Calculated properties

formula & space group & functional & shear modulus [GPa] & Young's modulus [GPa] \\
\hline
C2H5N3S2 & P21 & r2SCAN+rVV10 & 7 & 19 \\
BaSn2P2 & R-3m & r2SCAN & 33 & 79 \\
monoclinic Sc$_{5}$GeS$_{5}$ & C2/m, monoclinic & r2SCAN+rVV10 & 60 & 146 \\
monoclinic Ta$_{3}$Ni$_{7}$ & C2/m, monoclinic & r2SCAN+rVV10 & 88 & 237 \\
tetragonal LiBa$_{2}$Ag$_{3}$Bi$_{4}$ & P-4m2, tetragonal & r2SCAN & 19 & 50 \\
BaRuTeO6 & P312 & r2SCAN & 39 & 104 \\
tetragonal YTaCo$_{4}$B$_{4}$ & P4/mmm, tetragonal & PBEsol & 148 & 356 \\
WC-type ZrSe & - & r2SCAN+rVV10 & 80 & 199 \\
PrSmS3 & R-3 & r2SCAN+rVV10 & 21 & 58 \\
cubic Ti$_{3}$Re & Fm-3m, cubic & r2SCAN & 31 & 88 \\
monoclinic Sr$_{3}$Nb$_{5}$O$_{15}$ & C2/m, monoclinic & r2SCAN & 110 & 279 \\
Li2CaBr4 & C2/m & r2SCAN & 8 & 20 \\
monoclinic Sr$_{4}$Cu$_{2}$O$_{7}$ & P2$_{1}$/c, monoclinic & r2SCAN+U+rVV10 & 62 & 156 \\
triclinic TaTe$_{4}$I & P-1, triclinic & r2SCAN+rVV10 & 10 & 27 \\
AgHg2GaTe4 & I-42m & r2SCAN & 16 & 42 \\
monoclinic Cu$_{2}$InS$_{3}$ & Cc, monoclinic & r2SCAN+rVV10 & 24 & 66 \\
tetragonal Ti$_{2}$WGa & P4/mmm, tetragonal & r2SCAN & 78 & 200 \\
Ta4N5 & I4/m & PBEsol & 186 & 466 \\
monoclinic Gd$_{4}$Al$_{4}$O$_{11}$ & Pm, monoclinic & r2SCAN+rVV10 & 115 & 286 \\
Sr2CuO3 & Immm & r2SCAN+U & 61 & 154 \\
Sc3Al5O12 & R-3 & r2SCAN & 113 & 289 \\
ZrTi7N8 & Fm-3m & r2SCAN & 190 & 468 \\
monoclinic KC$_{2}$N$_{3}$ & P2$_{1}$/c, monoclinic & r2SCAN & 8 & 22 \\
tetragonal Sr$_{4}$Sn$_{3}$O$_{10}$ & I4/mmm, tetragonal & r2SCAN+rVV10 & 89 & 223 \\